According to DFT (r2SCAN), K6Rb6Cs2Si4Te3F24 [R-3m] has a bulk modulus of 18 GPa.
At the DFT (r2SCAN) level, Ac3Si6N11 [P4bm] shows a volume of 13.1 Å³ per atom.
According to the study of adsorption in HSE06+D4 (starting from r2SCAN's structures), a wurtzite cobalt monoxide(10-10) slab has an adsorption energy of H2O by HSE06+D4 of -1.31 eV, an adsorption energy of NH3 by HSE06+D4 of -1.47 eV and an adsorption energy of H2O less that of NH3 by HSE06+D4 of 0.15 eV.
At the DFT (r2SCAN) level, a β′-molybdic oxide(001) slab shows a surface energy of 0.29 J/m².
According to DFT (r2SCAN), Al2GaBeGeN5 [C222_1] has a computed least direct gap of 3.70 eV.
According to DFT (PBEsol), RhIn3Te [Pnma] has a density of 7.66 g/cm³, an energy above competing phases of 139 meV/atom and a states at Fermi level of 0.36 per eV per atom.
At the DFT (r2SCAN) level, a Cd8CuAg15Ge8Se32(101) slab [P-4] shows a surface energy of 0.35 J/m².
According to DFT (r2SCAN), Hg4B6O13 [I-43m] has a computed least direct gap of 1.73 eV.
At the r2SCAN+rVV10 level, Sr3Sn2Se5 [C2/m] shows a volume of 29.3 Å³ per atom.
At the DFT (r2SCAN) level, Lu2PtSi3 [P6/mmm] shows a formation energy of -0.99 eV per atom.
At the r2SCAN+rVV10 level, Be8Cd7PbTe16 [P-4] shows a volume of 28.3 Å³ per atom.
According to hybrid DFT (HSE06), Cu2GaAlS4 [I-4] has a volume of 18.8 Å³ per atom.